Calculated properties

With HSE06 on r2SCAN geometries, we obtain for SnO₂:V (P42/mnm, 4.17% of the Sn sublattice, [V] = 1.1×10²¹ cm⁻³) (periodic array of neutral dopants, at the undoped r2SCAN lattice, no spin-orbit coupling) (remark: not checked against measurements) a mean energy of the third-lowest minority-spin V d level in the conduction band (above the valence band edge) of 5.77 eV, a bottom of the third-lowest minority-spin V d level in the conduction band (above the valence band edge) of 5.75 eV, a top of the third-lowest minority-spin V d level in the conduction band (above the valence band edge) of 5.85 eV, a filling of the third-lowest minority-spin V d level in the conduction band of 0.0 % and a share on V of the third-lowest minority-spin V d level in the conduction band of 38 %.